lithium interstitial in amorphous InGaZnO4, charge state q = +1, lowest-energy site per supercell, averaged over supercells / r2SCAN (remark: this method missed its lab check; a learned potential made the glass) / distance from Li to its nearest atom: 1.89 Å